Simulation summary

[LAK] CoNi₂InSb [P6̄m2], +1.5% strain applied along the [11̄00] axis: density of states within about 0.2 eV of the Fermi level = 0.838 states/eV per atom
[LDA] RhPtAgAl [F-43m]: density of states within about 0.2 eV of the Fermi level = 0.616 states/eV per atom, mean Fermi velocity = 4.245 10⁵ m/s
[rVV10] TaPtS₄ [P2/m]: density of states within about 0.2 eV of the Fermi level = 0.574 states/eV per atom, shear modulus (Hill average) = 18.01 GPa, Young's modulus (Hill average) = 47.33 GPa, Poisson's ratio (Hill average) = 0.314
[r2SCAN] IrAl₅ [P4/mmm]: density of states within about 0.2 eV of the Fermi level = 0.289 states/eV per atom
[mTASK] TiIr5 [F-43m]: density of states within about 0.2 eV of the Fermi level = 1.238 states/eV per atom
[OFR2] USi₃ [Pm3̄m], +1.5% (001) biaxial strain, out-of-plane dimension fixed: density of states within about 0.2 eV of the Fermi level = 0.771 states/eV per atom, mean Fermi velocity = 4.132 10⁵ m/s, energy relative to the unstrained cell = 6.639 meV/atom, mean in-plane stress, positive in tension = 4.553 GPa
[rSCAN] TiNbCo5Pt [Pmm2]: density of states within about 0.2 eV of the Fermi level = 0.739 states/eV per atom
[WC] FePt₂Ni [P4/mmm], (001) plane strained biaxially by -1.5%: density of states within about 0.2 eV of the Fermi level = 0.853 states/eV per atom, mean Fermi velocity = 3.313 10⁵ m/s, spin polarisation near the Fermi level = -54.88 %, largest spin moment on one atom = 3.202 μB
[r²SCAN+rVV10] Y2FePt3Si4 [P-4m2]: density of states within about 0.2 eV of the Fermi level = 0.349 states/eV per atom
[BLYP] Ti₂Cu₃ [P4/nmm], (001) plane strained biaxially by +3.6%: density of states within about 0.2 eV of the Fermi level = 0.519 states/eV per atom, spin polarisation near the Fermi level = 0.50 %, largest spin moment on one atom = 0.240 μB
[LDA] Zr₂PdLi₃Al₂ [P3m1], keeping the Zr₂PdCu₃Al₂ lattice: density of states within about 0.2 eV of the Fermi level = 0.683 states/eV per atom
[PBEsol] ReFe [C2/m], keeping the MnFe lattice: density of states within about 0.2 eV of the Fermi level = 0.753 states/eV per atom, mean Fermi velocity = 4.558 10⁵ m/s